Simulation summary

DFT (LDA) predicts that Pb_Mn in Heusler MnCo2Sn (1 in 8) has a density of states within about 0.4 eV of the Fermi level of 0.514 states/eV per atom, a spin polarisation near the Fermi level of 23.24 %, a net spin moment of the cell of 37.41 μB and a largest spin moment on one atom of 3.489 μB.
BEEF-vdW gives the (001) surface of Au6CuAl2 (Fmmm) (12.4 Å film) a work function of 4.96 eV.